oxygen vacancy near the a-Al2O3/a-In3GaZn2O8 interface, 2.3 Å into the amorphous In3GaZn2O8 from interface 1, at a site bonded to 2 Ga + 1 Zn by TASK (remark: one site in one model; one charge is only metastable; the glass itself may hold the carrier; includes a wider rearrangement of the stack; not converged with the cell's size; a lower structure may be missing; the same calculation in HSE06 missed its lab check) => +2/+1 CTL referenced to the VBM of amorphous In3GaZn2O8 2.93 eV, +2/0 CTL referenced to the VBM of amorphous In3GaZn2O8 2.12 eV
an O vacancy with added N near the interface of amorphous HfO2 on amorphous In3GaZn2O8, 0.1 Å into the amorphous HfO2 from interface 1 by HISS (remark: one site in one model; includes a wider rearrangement of the stack; the same calculation in HSE06 missed its lab check) => +4/+1 CTL referenced to the VBM of amorphous In3GaZn2O8 2.08 eV